formula & symmetry & system & functional & remark & result \\
\hline
wurtzite AlN & P63mc & Be on Al's site next to Sc on Al's site, charge 0, spin 1/2, about C1 symmetry, nucleus: N with 3 Al at 1.88 to 1.89 Å, with the most spin & DFT-HSE06 & - & principal ¹⁴N hyperfine value (smallest in size) -12.8 MHz; principal ¹⁴N hyperfine value (middle in size) -12.8 MHz; principal ¹⁴N hyperfine value (largest in size) 93.9 MHz; core-polarization part of the isotropic ¹⁴N hyperfine coupling -35.3 MHz \\
zinc-blende GaAs & F-43m & interstitial Ir, in its lowest form at each charge & DFT-HSE06 & - & lowest principal value of the elastic dipole (positive if it expands the crystal) (charge 0) 5.6 eV; middle principal value of the elastic dipole (positive if it expands the crystal) (charge 0) 7.3 eV; highest principal value of the elastic dipole (positive if it expands the crystal) (charge 0) 11.6 eV \\
diamond cubic Si & - & $\mathrm{Pt_{Si}}$–$\mathrm{F_{i}}$, net magnetization 0 μB (q = +1), 1 μB (q = 0), metastable geometry for q = 0 & DD-r2SCAN & it has rearranged away from the named sites; such values missed their lab check & vertical emission energy if radiative (electron capture at charge +1) 0.26 eV; vertical photoionization energy (electron release from charge 0) 0.41 eV; vertical emission energy if radiative (hole capture at charge 0) 0.74 eV; vertical photoionization energy (hole release from charge +1) 0.89 eV \\
the reaction TaBr* → Ta* + Br* on Si-terminated TaSi2(10-12) precovered with 3.9 Cl per nm² & - & 1.53 nm² cell & harmonic transition-state theory on r2SCAN+rVV10//rev-vdW-DF2 & the same calculation in rev-vdW-DF2 missed its lab check on clean surfaces' barriers; the layer rearranges into a higher form than its reference, and a lower one may exist; only an estimate, as no saddle converged & log10 of the forward rate constant in s⁻¹ (200 °C) -10.6; log10 of the forward rate constant in s⁻¹ (300 °C) -6.6; log10 of the forward rate constant in s⁻¹ (400 °C) -3.8 \\
the transition state of the gas-phase protolysis WBr4F + HF → WBr3F2 + HBr & - & doublet path & ωB97X-D3(BJ) & - & W-Br distance (breaking bond) 2.72 Å; W-Br Mayer bond order (breaking bond) 0.49; H-F distance (breaking bond) 1.34 Å; H-F Mayer bond order (breaking bond) 0.26; W-F distance (forming bond) 2.05 Å; W-F Mayer bond order (forming bond) 0.58 \\
Mo(NH$_{3}$)(CO)$_{4}$* dissociation to Mo(NH$_{2}$)(CO)$_{4}$* and H* on the Mo/N termination of β-Mo$_{2}$N(001) & - & - & RPBE//rev-vdW-DF2 & - & activation barrier from the adsorbed reactant 1.12 eV \\
Al(CH3CH(CH2)CH3)2(hfac) adsorbed on Al/Cu-terminated η2-CuAl(001) (axes b < c < a) & - & hfac: hexafluoroacetylacetonate & optB88-vdW//rev-vdW-DF2 & the same calculation in rev-vdW-DF2 missed its lab check & adsorption energy (negative if bound) -3.38 eV; formation energy (against Al(s), CH4(g), H2O(g), HF(g) and H2(g)) 9.11 eV \\
bare RuAl(110) & - & ordered monolayer of the amine C18H39N (R-NH2 → RNH2*, R = octadecyl) & rev-vdW-DF2 & this kind of calculation missed its lab check; r2SCAN+rVV10's magnetism here may be an artefact & packing density with the lowest energy per molecule (out of 3.19, 3.99 and 5.32) 3.19 molecules/nm² \\
a parallel bilayer of CdI2 sliding from AbC AbC to AbC BcA stacking & - & sites lettered from the bottom, anions in capitals & optB86b-vdW & not checked against measurements; sensitive to the choice of valence shells & interlayer binding energy (in AbC AbC stacking) 15.69 meV/Å²; sliding barrier (out of AbC AbC stacking) 19.20 meV per unit cell; sliding barrier per area (out of AbC AbC stacking) 1.239 meV/Å²; sliding barrier (out of AbC BcA stacking) 15.01 meV per unit cell; peak interlayer shear stress (out of AbC AbC stacking) 239 MPa \\
one C atom on free-standing monolayer h-BN with a four-atom hole (one B and its three neighbours) & - & at the transition state for permeation & rev-vdW-DF2 on r2SCAN+rVV10 geometries & bonds of the sheet break open; the top is no saddle, but the path's highest minimum & net spin moment 2 μB \\
gaseous OPh & - & name: phenoxyl radical & binary-encounter-Bethe (BEB) theory on G0W0 levels//ωB97X-D3(BJ) & this method missed its lab check & peak total electron-impact ionization cross section 14.7 Å² \\
amorphous indium-gallium oxide (1:5 In:Ga) & - & Ga atom (neighbours O at 1.84, 1.88, 1.94, 1.95 and 2.30 Å; nearest metal Ga at 2.81 Å; 4.32 Å from the defect) at an O vacancy with one H 3.0 Å away (charge 0; as H on metal; the missing O was bonded to 3 Ga; the metals nearest to the vacant site are Ga at 1.6 Å, Ga at 1.8 Å, Ga at 2.2 Å, Ga at 3.5 Å and Ga at 3.5 Å) & HSE06 on r2SCAN geometries & not checked against measurements; a learned potential made the glass; this method's Ga and In couplings were 30 to 70% too small in two measured radicals; the isotropic part lacks core polarization; this form is never the stable one in HSE06 & isotropic ⁶⁹Ga hyperfine coupling 62.3 MHz; principal ⁶⁹Ga hyperfine value (smallest in size) 59.9 MHz; principal ⁶⁹Ga hyperfine value (middle in size) 60.4 MHz; principal ⁶⁹Ga hyperfine value (largest in size) 66.6 MHz \\
(111) surface of iridium with 25% of its fcc hollows occupied by oxygen in a 2×2 superstructure & - & Br atom (bonded to Si, and to Ir of the surface; one of 3 alike) of intact adsorbed SiBr4, at a coverage of 0.98/nm² & PBEsol ΔSCF on r2SCAN+rVV10 geometries & its lab check passed, but had no case like this; at best metastable, as a reacted form is lower & core-level Br 3d5/2 binding energy (from the Fermi level, calibrated to one measured line) 68.74 eV \\
cuprite (Cu$_{2}$O) & - & $\mathrm{Pt_{i}}$ defect & r2SCAN with HSE06 band edges & a lower state may be missing; a further charge may be stable & only stable charge 0.00 e \\
amorphous gallium-zinc oxide (1:1 Ga:Zn) & - & Zn atom (bonded to 6 O at 2.00 to 2.27 Å), defect-free, melt-quenched sample 4 & DFT-r2SCAN & such values missed their lab check; a learned potential made the glass & quadrupole coupling C_Q of ⁶⁷Zn 15.8 MHz; field-gradient asymmetry η 0.36 \\
arsenic on Si sites in the tetragonal WSi$_{2}$(110) / Ta-terminated WC-type TaN(0001) coincidence interface & - & substitutional solute on the Si sublattice at 3.4 Å from the interfacial plane, 0.71 nm² per solute, 4:9 supercell matching, rotation 0.2°, in-plane strain in TaN of 3.1% and 2.3% & DFT-r2SCAN & not checked against measurements; an idealized interface, with no sites tried inside the TaN & segregation energy from a substitutional site in bulk WSi2 (negative if bound) -0.23 eV \\